Simulation summary

adsorption system of NO on hydroxylated ZrO₂(1̄11) (monoclinic phase), 4.5 bridging OH nm^-2, coverage 0.75 per nm², intact by r2SCAN+rVV10 -> shortest bond from adsorbate N to surface Zr 2.52 Å, largest change in N-O bond length on adsorption -0.002 Å
the gas-phase reaction Ti(NH2)(NMe2)3 → Ti(NMe2)3 + NH2 by ωB97M(2)//PBE0-D3(BJ) (remark: not checked against measurements) -> bond dissociation enthalpy at 298 K 385.5 kJ/mol
amorphous TiO2 with 4.1 OH per nm², reaction C6H11O* + H2 → C6H12O + H* at a full inhibitor layer of 3-hexyne (bound by hexyne + H* → C6H11*; 2.7 per nm²), 1.46 nm² cell by ωB97M-V//r2SCAN+rVV10 (remark: r2SCAN+rVV10 missed its lab check on layers' densities and losses; one patch of a glass that a learned potential made) -> transition-state energy (relative to the separated reactants) 1.51 eV, reaction energy (from the separated reactants to the adsorbed products) 1.01 eV, reaction energy (from the separated reactants to the separated products) 1.98 eV, desorption energy of the gaseous product 0.97 eV
bare W(110), surface W atom (bonded to 10 W, and to Al of the adsorbate; level with the adsorbate-free surface's top heavy atom; one of 3 alike) beside reacted AlMe3 (split into CH3Al (on W) and 2 × CH3 (on W)), coverage 0.88 per nm² by r2SCAN ΔSCF on r2SCAN+rVV10 geometries (remark: its lab check passed, but had no case like this; other products may be lower) -> core-level W 4f7/2 binding energy (from the Fermi level, calibrated to one measured line) 30.95 eV, core-level W 4f7/2 binding-energy shift (relative to the substrate's own line) -0.44 eV, initial-state part of the W 4f7/2 shift (relative to the substrate's own line) -0.33 eV, final-state (screening) part of the W 4f7/2 shift (relative to the substrate's own line) -0.11 eV
adlayer of ScCp on Al/Sc-terminated Al3Sc(111), 2.03 nm² cell by rev-vdW-DF2 (remark: not checked against measurements) -> mean formation energy per adsorbate (3.4 per nm², against Sc(s), CH4(g) and H2(g)) 3.58 eV, mean formation energy per adsorbate (3.9 per nm², against Sc(s), CH4(g) and H2(g)) 3.66 eV, mean formation energy per adsorbate (4.4 per nm², against Sc(s), CH4(g) and H2(g)) 3.74 eV
HfCp(NMe2)3 adsorbed on Ru(0001), with a full layer of H in fcc hollows, coverage 0.99 per nm², reacted: HfC11H24N3 (with H from the surface, unbound) by r2SCAN+rVV10 (remark: not checked against measurements; other products may be lower) -> reactive adsorption energy from the gas (negative if exothermic) -1.42 eV
H₂O/NiSi(010) (Ni/Si-terminated, axis convention b < a < c) by rev-vdW-DF2 -> shortest bond from adsorbate O to surface Si 1.95 Å, longest O-H bond length within the adsorbate 1.01 Å
amorphous phase of In-Ga-Zn-O with 4:2:3 cation stoichiometry, In atom (bonded to 5 O; 3.63 Å from the defect) at interstitial H (charge +1; as a hydroxyl; nearest metals Zn at 2.4 Å, Zn at 2.5 Å, Zn at 2.6 Å, In at 2.8 Å and In at 3.6 Å) by HSE06 on r2SCAN geometries (remark: such values missed their lab check, which had only other elements; a learned potential made the glass; includes a lasting rearrangement of the glass) -> quadrupole coupling C_Q of ¹¹⁵In -134 MHz
a-Al₂O₃ (7.2 OH/nm²), inhibitor layer of butylamine (bound by BuNH2 + OH* → C4H10N* + H2O), 1.11 nm² cell by ωB97M-V//r2SCAN+rVV10 (remark: r2SCAN+rVV10 missed its lab check on layers' densities and losses; one patch of a glass that a learned potential made; some protons have moved; the full layer is unfavourable at 200 °C and 100 Pa; the slab has a lower form) -> reaction energy per added molecule (from 2.7 to 3.6 per nm²) 0.21 eV, reaction energy per added molecule (from 3.6 to 4.5 per nm²) 0.46 eV
Ta5N6 in P63/mcm by rev-vdW-DF2 -> shortest N-N distance 2.670 Å, shortest N-Ta distance 2.134 Å, shortest Ta-Ta distance 2.918 Å
beta-Si3N4 in P63/m, vacancy of N, charge +2, spin 1/2, on the N site with 3 Si at a mean 1.73 Å, about Cs symmetry, nucleus: Si with 4 N at 1.72 to 1.76 Å, 2.96 Å from the atom with the most spin, mean of 4 alike by HSE06 hybrid DFT (remark: this charge is never the stable one) -> net spin on the atom (in its Voronoi cell) 0.002 electrons, net s spin on the atom (in its PAW sphere) 0.001 electrons, net p spin on the atom (in its PAW sphere) 0.001 electrons, net d spin on the atom (in its PAW sphere) 0.001 electrons
TiN (titanium(III) nitride) in Fm3̄m, Pd on the Ti site (Pd_Ti) by r2SCAN meta-GGA (remark: not checked against measurements) -> solution energy (against bulk Pd and bulk Ti) 6.18 eV
clean RuAl(110) surface, N atom (in N2; bonded to N, and to Ru of the surface) of reacted N2O (split into N2 (on Ru) and O (on Al and Ru)), coverage 1.00 per nm² by r2SCAN on r2SCAN+rVV10 geometries (remark: other products may be lower) -> Bader charge of N (ground state) -0.56 e, Bader charge of N (with the core hole, counting its charge) -0.80 e, adsorbate's gain of Bader electrons with the core hole (which overstates the charge transfer) 0.91
monoclinic hafnium(IV) oxide, Si–Cu complex (Si_Hf–Cuᵢ), charge -1, C1 symmetry, local vibrational mode: the highest of 2, mainly a stretch of O-Si by HSE06 at r2SCAN's lattice (remark: its lab check passed, but had no case like this; may lie within the host's longitudinal optical band) -> harmonic wavenumber 865 cm-1
B-ditantalum pentoxide, La on the Ta site (La_Ta) by HSE06 hybrid DFT (remark: a further charge may be stable) -> lowest stable charge -2 e
gaseous AlMe(PH3), name: methyl(phosphine)aluminium by PBE0-D3(BJ)//ωB97X-D3(BJ) (remark: not checked against measurements) -> vertical ionization energy 6.96 eV, adiabatic ionization energy 6.47 eV
α-cristobalite SiO2(101) with 4.9 NH2 per nm², band of the bend of NH bonded to Hf and Si (one mode per cell) at the reacting site after the step N-H* + Hf(NEtMe)4 → N-Hf(NEtMe)3* + HNEtMe, 1.6 nm² cell by rev-vdW-DF2 (remark: not checked against measurements; one of several forms of this termination; the product may have lower forms) -> infrared intensity (per cell, field normal to the surface) 73 km/mol
gaseous GeH, name: germylidyne radical by ωB97M-V without VV10//ωB97X-D3(BJ) -> dipole moment 0.26 D
fluorite CoSi₂ Σ11 (113)[11̄0] STGB containing W substituted for Si, 1.07 solute atoms per nm² by PBEsol + Landauer transport (remark: the same calculation in r2SCAN missed its lab check on pure metals' clean boundaries; may not be converged) -> specific resistance added to the clean boundary's 0.7 fΩ m², specific resistance 2.58 fΩ m², mean electron reflection probability 67.6 %, Landauer conductance per area 0.2625 ×10¹⁵ S/m²
otherwise clean Si(001)-(2×1) surface, reaction SiHCl* → SiCl* + H* (decomposition of an adsorbed fragment; the group's H moves to a surface Si atom that is two bonds from its site) bridging the two atoms of one dimer (Si and Si), 2.36 nm² cell by r2SCAN+rVV10 -> zero-point correction to the activation barrier -0.09 eV
amorphous phase of In-Ga-Zn-O with 1:1:4 cation stoichiometry, Zn atom (bonded to 4 O; 3.73 Å from the defect) at interstitial H (charge +1; as a hydroxyl; nearest metals Zn at 2.3 Å, Zn at 2.4 Å, Zn at 2.4 Å, In at 2.5 Å and Zn at 2.6 Å) by r2SCAN meta-GGA (remark: such values missed their lab check; a learned potential made the glass; includes a lasting rearrangement of the glass) -> quadrupole coupling C_Q of ⁶⁷Zn -16.1 MHz, field-gradient asymmetry η 0.85
a-InGaZnO₄ obtained at a quenching rate of 270 K ps⁻¹, In atom (bonded to 6 O; 2.70 Å from the defect) at an O vacancy holding two H (charge +2; as one H on metal and a hydroxyl; the missing O was bonded to 1 In, 1 Ga and 2 Zn; nearest metals Ga at 1.8 Å, Zn at 2.1 Å, In at 2.3 Å, Zn at 2.5 Å and Zn at 3.3 Å) by LAK on r2SCAN geometries (remark: such values missed their lab check, which had only other elements; a learned potential made the glass) -> quadrupole coupling C_Q of ¹¹⁵In 247 MHz
Cu at the Σ3(111)[11̄0] symmetric tilt CTB of fcc Ir, 1.3 solute atoms per nm² by RPBE (remark: the same calculation in r2SCAN missed its lab check) -> segregation energy from its most stable site in bulk Ir (negative if bound) (most stable site) -0.20 eV
amorphous In-Ga-Zn oxide (In:Ga:Zn = 2:1:1), O atom (bonded to 1 In and 2 Ga; 2.89 Å from the defect) at an O vacancy (charge 0; the missing O was bonded to 1 In, 1 Ga and 2 Zn; nearest metals In at 1.5 Å, Ga at 1.8 Å, Zn at 1.8 Å, Zn at 2.8 Å and Ga at 3.7 Å) by LAK on r2SCAN geometries (remark: such values missed their lab check; a learned potential made the glass) -> quadrupole coupling C_Q of ¹⁷O 5.22 MHz
Al3Nb in I4/mmm, randomly placed Al vacancies, D022 structure, 12.0 per 100 lattice sites, or 16% of the Al sites by GGA-PBEsol (remark: the lattice partly rebuilt itself on relaxing; a cell changed shape, which a film might not allow; not fully relaxed) -> density of states at the Fermi level 0.51 states/(eV atom)
Pd2PbBi in Cmc21, r2SCAN structure, axes b < a < c by HSE06 hybrid DFT -> ballistic conductance per area (across the (111) plane) 0.383 ×10¹⁵ S/m²
Si2H6 adsorbed on bare Ge(100), with buckled dimers (p(2×2)), coverage 0.78 per nm², intact by r2SCAN+rVV10 (remark: at best metastable, as a reacted form is lower in r2SCAN+rVV10) -> shortest bond from adsorbate H to surface Ge 1.96 Å, largest change in Si-H bond length on adsorption 0.054 Å, largest change in Si-Si bond length on adsorption 0.005 Å
amorphous phase of In-Ga-Zn-O with 2:2:1 cation stoichiometry, O atom (of a hydroxyl; neighbours Ga at 1.88 Å (which has 4 O), In at 2.13 Å (5 O); H at 0.972 Å; 0.97 Å from the defect) at interstitial H (charge -1; as a hydroxyl; nearest metals Ga at 2.3 Å, In at 2.7 Å, Ga at 2.9 Å, In at 2.9 Å and Ga at 2.9 Å) by LAK ΔSCF on r2SCAN geometries (remark: a learned potential made the glass; metals trap two of the electrons, and in HSE06 such forms are almost never as stable as charge +1; without the cell's charged background, about 0.2 eV higher per unit of positive charge) -> core-level O 1s binding-energy shift (relative to its element's mean in the defect-free film) 2.28 eV
anatase TiO₂ co-doped with 1 Mg on Ti and 2 F on O sites per 8 formula units, lowest arrangement found, stress-free, space group Cm, the ideal anatase cell's axes a ≤ b, single domain at 0 K and fixed strain by r2SCAN+rVV10 with PBEsol's Born charges and ε∞ (remark: this method missed its lab check) -> mean static permittivity 38.8, static permittivity along a 54.0, static permittivity along b 41.7, static permittivity along c 20.7
amorphous In-Ga-Zn oxide (In:Ga:Zn = 1:3:6), O atom (of a hydroxyl; neighbours Zn at 1.92 Å (which has 4 O), Zn at 2.05 Å (3 O); H at 0.982 Å; 0.98 Å from the defect) at interstitial H (charge -1; as a hydroxyl; nearest metals Zn at 2.5 Å, Zn at 2.5 Å, Zn at 2.6 Å, Zn at 2.8 Å and Zn at 3.0 Å) by LAK on r2SCAN geometries (remark: such values missed their lab check; a learned potential made the glass; it may ionize in a larger cell; metals trap two of the electrons, and in HSE06 such forms are almost never as stable as charge +1) -> quadrupole coupling C_Q of ¹⁷O -5.50 MHz, field-gradient asymmetry η 0.62
gas-phase dissociation YH(vinyl)2⁺ (rearranged) → YH(vinyl)⁺ + C2H3 by ωB97M-V//ωB97X-D3(BJ) (remark: not checked against measurements) -> dissociation energy at 0 K 3.69 eV
4H-carborundum, C–O complex (Cᵢ–Oᵢ), 4H polytype, charge -1, spin 1/2, about Cs symmetry, nucleus: C with 4 Si at 1.84 to 1.91 Å, 2.74 Å from the atom with the most spin, mean of 2 alike by HSE06 hybrid DFT -> isotropic ¹³C hyperfine coupling a 30.4 MHz, axial ¹³C hyperfine coupling b (A∥ = a + 2b) 2.69 MHz, net spin on the atom (in its Voronoi cell) 0.029 electrons, net s spin on the atom (in its PAW sphere) 0.004 electrons, net p spin on the atom (in its PAW sphere) 0.013 electrons